According to HSE06, a pair made of substitutional Si on the Hf site and substitutional Si on the Hf site (SiHf–SiHf) in hafnium zirconium oxide HfZrO4 (space group Pc) (polar orthorhombic phase, Hf and Zr in alternate (001) planes, charge -1, spin 1/2, about C1 symmetry, nucleus: Hf with 7 O at 2.04 to 2.33 Å, 3.53 Å from the atom with the most spin) (remark: this charge is never the stable one) has a Voronoi atomic spin population ρ of 0.007 electrons and an integrated d spin density inside the atomic PAW sphere of 0.007 electrons. At the r²SCAN level, a single S atom inserted into amorphous Ti35Si22N43 (in one cell, at the highest saddle of the easiest endless path, with nearby atoms Ti 2.29, Ti 2.30, Si 2.39, Ti 2.46, Si 2.59 Å away) (remark: a learned potential made the glass) shows a q_Bader(S) of -1.19 e, an approximate partial atomic volume of sulfur of 22.6 Å³ and a Δr_max over all host atoms (found for Si) of 1.99 Å. At the PBEsol level, interstitial N in HfSiO4 (space group I41/amd) (in the lowest form on its migration path) (remark: not checked against measurements) shows a charge-state +3 relaxation volume, Fermi level pinned to the valence band edge of 8.2 Å³ and a relaxation volume for q = +3, E_F at the CBM of 19.1 Å³. At the LAK on r²SCAN geometries level, an In atom (with a share of the trapped electrons; neighbours O at 2.06, 2.10, 2.24 and 2.32 Å; nearest metal In at 2.66 Å; 5.21 Å from the defect) at interstitial H (charge -1; as a hydroxyl; nearest metals In at 2.5 Å, In at 2.5 Å, In at 2.8 Å, In at 3.0 Å and In at 3.3 Å) in a-In-Ga-O (cation ratio In:Ga = 3:1) (remark: such values missed their lab check, which had only other elements; a learned potential made the glass; it may ionize in a larger cell; metals trap two of the electrons, and in HSE06 such forms are almost never as stable as charge +1; includes a lasting rearrangement of the glass) shows a ¹¹⁵In nuclear quadrupole coupling constant (C_Q) of 199 MHz and an electric field gradient asymmetry parameter of 0.47. According to HSE06 on r²SCAN geometries, an isolated Co atom dissolved interstitially in a-C:H (H atomic fraction 36%) (for q = 0, averaged over cells with only the lowest-energy site of each counted) (remark: not checked against measurements; the glass is a bond-switching model; charge or spin leaves the guest in some cells; the glass settled further in some cells) has a solution energy relative to a free cobalt atom of -1.94 eV. At the rev-vdW-DF2 level, SiH2Cl adsorbed on Si-terminated NbSi2(10-12) precovered with 6.5 Br per nm² (1.53 nm² cell) (remark: the surface itself rearranges) shows a net Bader charge of the adsorbate of -0.42 e, an adsorption-induced work function change of 0.23 eV and a harmonic ν_max of the adsorbate of 1997 1/cm. According to PBEsol on r²SCAN geometries, vacancy-mediated Mn diffusion in Sc-Al compound ScAl (space group Pm-3m) (substitutional on the Al site, paired with V_Al) (remark: not checked against measurements) has a solute–vacancy binding enthalpy at 0 K (positive when the pair is bound) of -0.02 eV. At the r²SCAN+rVV10 level, a freestanding HfO2 membrane with (101) faces and 6 cation layers, derived from the tetragonal P42/nmc polymorph (indices based on a 3.6 × 3.6 × 5.2 Å unit cell, no adsorbates, 2 Lu_Hf + 1 V_O per 45 Å² cell, dopants at the slab center) (remark: not checked against measurements; includes the doped film's leaving its phase) shows a closest Lu···Lu contact distance of 3.50 Å, a separation of the closest Lu–V_O pair of 4.02 Å and an average bond vector change in regions remote from the dopants of 0.44 Å. At the r²SCAN+rVV10 level, the reaction Si-O + HBr → Si-Br + H-O of one molecule with one Si-O bond in fluorosilicate glass (SiOF) with 7% F (modelled as Si36F8O68) (at one 1.62 Å bond picked as typical, with the attacked Si bonded to 4 O, and the leaving O to 2 Si at an angle of 142° to the bond, with the molecule beside it, before it reacts) (remark: the glass is a bond-switching model) shows a distance between the attacked Si and the leaving O of 1.62 Å, a distance between the attacked Si and the Br of the molecule of 5.51 Å, a separation between the incoming molecule's Br and the transferred H of 1.43 Å and an O···H distance (leaving atom to transferred atom) of 6.36 Å. According to LAK ΔSCF on r²SCAN geometries, an O atom (neighbours Ga at 1.91 Å (which has 4 O), Zn at 2.00 Å (3 O), In at 2.13 Å (5 O); 2.35 Å from the defect) at an O vacancy with one H 3.7 Å away (charge -1; as H on metal; the missing O was bonded to 1 In, 1 Ga and 2 Zn; the metals nearest to the vacant site are Zn at 1.6 Å, In at 2.0 Å, In at 2.2 Å, Zn at 2.3 Å and Ga at 3.0 Å) in In-Ga-Zn oxide (amorphous, 4:2:3 metal atomic ratio) (remark: not checked against measurements; a learned potential made the glass; it may ionize in a larger cell; metals trap two of the electrons, and in HSE06 such forms are almost never as stable as charge +1; without the cell's charged background, about 0.2 eV higher per unit of positive charge) has an E_B(O 1s) − ⟨E_B(O 1s, defect-free film)⟩ of -0.39 eV. At the r²SCAN on HSE06 geometries level, a pair made of substitutional N on the O site and substitutional Cl on the O site (NO–ClO) in monoclinic ZrO2 (charge -1, spin 1/2, on the O site with 4 Zr at a mean 2.21 Å and the O site with 3 Zr at a mean 2.09 Å, about C1 symmetry, nucleus: O with 4 Zr at 2.10 to 2.31 Å, 2.1 Å from the atom with the most spin) shows a ¹⁷O quadrupolar coupling constant C_Q of -0.38 MHz and a Voronoi atomic spin population ρ of 0.068 electrons. At the optB88-vdW//rev-vdW-DF2 level, the reaction Ru(dmbd)(CO)3* → Ru(CH3C(CH)C(CH2)CH3)(CO)3* + H* on Al/Ru-terminated RuAl(110) (dmbd: 2,3-dimethylbutadiene) (remark: this method puts whole depositions too far uphill) shows an energy change of the surface reaction, each species adsorbed on its own of -0.98 eV.